We ran GGA-PBEsol on the (110) surface of Fe4ZnGa (space group C2/m) (14.0 Å film) and found that its WF is 4.21 eV.
When orthorhombic V$_{5}$B$_{6}$ (space group Cmmm, #65) is calculated with r2SCAN meta-GGA, the near-Fermi-level density of states (DOS, window half-width ≈ 0.4 eV) is 0.354 states/eV per atom.
We ran PET-OMat-S (machine-learned potential) on monoclinic Ba₂ThAg₂Se₅ (space group #12) and found that its enthalpy of formation is -1.42 eV per atom.
When hexagonal RhHfAs (space group P$\bar{6}$2m, #189) is calculated with GGA-PBEsol, the V/N is 16.0 Å^3/atom.
When S replacing N in monoclinic In$_{5}$N$_{2}$As$_{3}$ (space group Cm, #8) (sublattice concentration 1/6) is calculated with PET-OMat-S (machine-learned potential), the substitution energy is -1.83 eV.
When Bi replacing S in orthorhombic Pt$_{3}$Rb$_{2}$S$_{4}$ (space group Fmmm, #69) (sublattice concentration 1/16) is calculated with r2SCAN+rVV10, the substitution energy is 2.14 eV.
When C replacing N (site 7 of 8) in trigonal NbZrHf$_{6}$N$_{8}$ (space group P3m1, #156) (12.5% C doping) is calculated with OFR2, the near-Fermi-level density of states (DOS, window half-width ≈ 0.4 eV) is 0.257 states/eV per atom.
When the (001) surface of CsClF2 (space group Pnnm) (9.7 Å film) is calculated with r2SCAN+D3(BJ)-ATM, the ionization energy is 6.78 eV.
We ran M11 on neutral antisite S on the Se sublattice in monoclinic Ga$_{2}$Na$_{2}$O$_{2}$SSe (space group Pm, #6) (simulation box of 32 atoms) and found that its calculated largest energy gap near the Fermi level is 8.042 eV and its calculated E$_{gap}$ (HOMO-LUMO) is 8.042 eV.
We ran r2SCAN meta-GGA on a neutral vacant Pd site (site 4 of 5) in tetragonal GaPd$_{12}$Mg$_{3}$ (space group P4/mmm, #123) (simulation box of 32 atoms) and found that its near-Fermi-level density of states (DOS, window half-width ≈ 0.4 eV) is 0.748 states/eV per atom.
When a neutral Br interstitial in trigonal TlYGeBr$_{6}$ (space group P312, #149) (27-atom cell, chemical potentials of the pure elements) is calculated with MACE-MPA-0 (machine-learned potential), the energy of formation is -0.43 eV.
We ran HISS on a (100)-oriented surface of orthorhombic CdCaBaAs$_{2}$ (space group Cmc2$_{1}$, #36) (t$_{film}$ = 8.8 Å) and found that its ionization energy is 4.13 eV.